Simulation summary

Ca2LaInSe4 (P2/m) by HSE → atomic volume 29 A^3/atom
(10-10) Mg4AuZn3 surface (#166), 6.6 Å slab by r²SCAN → theoretical band gap 0.0 eV
(100) Ni5O8 surface (#12), 9.0 Å slab by r²SCAN (remark: not the ground state) → magnetic moment 0.3 Bohr magnetons per atom
(0001) Sc3Rh2 surface (#164), 16.6 Å slab by r²SCAN → mean nearest-neighbour (NN) spacing 2.741 Å, film thickness (nucleus to nucleus) 14.91 Å, shortest interatomic distance 2.717 Å
CaAl2Se4, (100) film, thickness ≈ 7 Å, indices referred to the ordered cell, S substituted for the outermost Se by HISS → IP 7.4 eV
(100) Y3Ge2 surface (#127), 3.8 Å slab by r²SCAN+D3(BJ) → density of states N(E) averaged over approximately EF ± 0.2 eV 1.427 states/eV per atom
Sc2Rh5AlB2 (#127), neutral missing Rh atom (v_Rh) (4-fold site), 40 atoms/cell by HSE → theoretical gap between the highest occupied and lowest unoccupied levels 0.000 eV
Au4Ag3Al (P4/mmm) by rMS-RPBEl (remark: doubtful: it includes the strain energy of another functional's geometry) → E_form -0.2 eV/atom
GaAl4P2As3 (Imm2), (100) surface, 7.9 Å film by HSE12 → EA 4.0 eV
Ni3InSnSe2 (#166) by r²SCAN → density of states N(E) averaged over approximately EF ± 0.4 eV 0.487 states/eV per atom
MgZrRhIn (#216) by PET-MAD-S 1.6 (machine-learned potential) → E_form -0.5 eV/atom
Fe2CoGa (#123), neutral interstitial N atom (N_i), 32-atom simulation cell, with respect to the elemental phases by PET-OMat-S (machine-learned potential) → ΔEf -0.3 eV